First-principles data

HSE06 hybrid DFT predicts that an In-site vacancy next to a Se-for-P substitution (V(In)–Se(P)) in zinc-blende indium(III) phosphide (No. 216) (charge -1, spin 1/2, about Cs symmetry, nucleus: In with 4 P at 2.55 to 2.57 Å, 2.55 Å from the atom with the most spin) (remark: the isotropic part lacks core polarization) has an indium-115 isotropic HFC constant of -100 MHz and a b(¹¹⁵In) (A∥ = a + 2b) of -1.68 MHz.
PBEsol on HSE06 geometries predicts that Mo on In's site next to interstitial F in bixbyite In2O3 (Ia-3) (charge +1, spin 1/2, on the In site with 6 O at a mean 2.19 Å, about C1 symmetry, nucleus: In with 6 O at 2.11 to 2.27 Å, 3.39 Å from the atom with the most spin) (remark: the isotropic part lacks core polarization) has an indium-115 isotropic HFC constant of 127 MHz and a b(¹¹⁵In) (A∥ = a + 2b) of 3.86 MHz.
PBEsol on HSE06 geometries predicts that a W-for-In substitution next to a N-for-O substitution (W(In)–N(O)) in InGaZnO4 (IGZO) (No. 10) (Ga and Zn ordered in rows, charge +1, spin 1/2, on the In site with 6 O at a mean 2.19 Å and the O site with 1 Ga and 3 In at a mean 2.15 Å, about Cs symmetry, nucleus: In with 6 O at 2.15 to 2.23 Å, 3.32 Å from the atom with the most spin, mean of 2 alike) (remark: sensitive to the k-mesh; the isotropic part lacks core polarization) has an indium-115 isotropic HFC constant of 919 MHz and a b(¹¹⁵In) (A∥ = a + 2b) of 6.83 MHz.
PBEsol on HSE06 geometries predicts that a Sc-for-Hf substitution next to an In-for-Hf substitution (Sc(Hf)–In(Hf)) in monoclinic hafnia (charge -1, spin 1/2, about C1 symmetry, nucleus: In with 7 O at 2.10 to 2.40 Å, part of the defect, 2.4 Å from the atom with the most spin) (remark: a lower, rearranged state exists; the isotropic part lacks core polarization) has an indium-115 isotropic HFC constant of -93.0 MHz and a b(¹¹⁵In) (A∥ = a + 2b) of 3.42 MHz.